| compound | space group | system | functional | calculated widest gap near the Fermi level [eV] | calculated gap between filled and empty levels [eV] | net spin moment of the cell [μB] | largest spin moment on one atom [μB] |
|---|---|---|---|---|---|---|---|
| SrTeO4 (strontium tellurate) | I41/a, No. 88 | neutral vacant tellurium site, supercell size: 24 atoms | DSH | 3.151 | 3.151 | 6 | 1.467 |